First-principles data

When P at the Σ11 (332)[1-10] symmetric tilt grain boundary in fcc Cu (one solute atom per 1.20 nm²) is calculated with RPBE (remark: the same calculation in r2SCAN missed its lab check), the E_seg at the most favorable segregation site, relative to a substitutional site in bulk Cu (negative if bound) is -0.51 eV.